Computed values

Calculations on VWMo in C2/m with r²SCAN yield an imaginary dielectric function ε2 (interband only) at 0.5 eV of 56, an imaginary dielectric function ε2 (interband only) at 0.75 eV of 47, an imaginary dielectric function ε2 (interband only) at 1 eV of 40, an imaginary dielectric function ε2 (interband only) at 1.25 eV of 38, an imaginary dielectric function ε2 (interband only) at 1.5 eV of 31 and an imaginary dielectric function ε2 (interband only) at 2 eV of 25. Calculations on TiTaMo2 in Fm-3m with r²SCAN yield an imaginary dielectric function ε2 (interband only) at 0.5 eV of 62, an imaginary dielectric function ε2 (interband only) at 0.75 eV of 37, an imaginary dielectric function ε2 (interband only) at 1 eV of 22, an imaginary dielectric function ε2 (interband only) at 1.25 eV of 28, an imaginary dielectric function ε2 (interband only) at 1.5 eV of 16 and an imaginary dielectric function ε2 (interband only) at 2 eV of 15. Calculations on Ti₄CoRh in P4/mmm with r²SCAN yield an imaginary dielectric function ε2 (interband only) at 0.5 eV of 64, an imaginary dielectric function ε2 (interband only) at 0.75 eV of 43, an imaginary dielectric function ε2 (interband only) at 1 eV of 36, an imaginary dielectric function ε2 (interband only) at 1.25 eV of 36, an imaginary dielectric function ε2 (interband only) at 1.5 eV of 29 and an imaginary dielectric function ε2 (interband only) at 2 eV of 33. With r²SCAN, we obtain for Sr2Zn6Ge3 in P-62m an imaginary dielectric function ε2 (interband only) at 3 eV of 23 and an imaginary dielectric function ε2 (interband only) at 5 eV of 6.6. Calculations on MgHf₄InC₂ in P6̄m2 with r²SCAN yield an imaginary dielectric function ε2 (interband only) at 3 eV of 11 and an imaginary dielectric function ε2 (interband only) at 5 eV of 8.8. Calculations on Ga17Al12 in I-43m with r²SCAN yield an imaginary dielectric function ε2 (interband only) at 3 eV of 6.1 and an imaginary dielectric function ε2 (interband only) at 5 eV of 1.2. Calculations on Pd₆GaAl in Cmmm with r²SCAN yield an imaginary dielectric function ε2 (interband only) at 0.5 eV of 34, an imaginary dielectric function ε2 (interband only) at 0.75 eV of 36, an imaginary dielectric function ε2 (interband only) at 1 eV of 42, an imaginary dielectric function ε2 (interband only) at 1.25 eV of 37, an imaginary dielectric function ε2 (interband only) at 1.5 eV of 32 and an imaginary dielectric function ε2 (interband only) at 2 eV of 20. Calculations on Ta₆VOs in I4/mmm with r²SCAN yield an imaginary dielectric function ε2 (interband only) at 3 eV of 19 and an imaginary dielectric function ε2 (interband only) at 5 eV of 14.